First-principles data

NiPd2Si4 (C2/m) by LDA (VWN) (remark: doubtful: it includes the strain energy of another functional's geometry) => ΔH_mix relative to Pd3Si4 (C2/m) and Ni3Si4 (C2/m) 3.057 meV/atom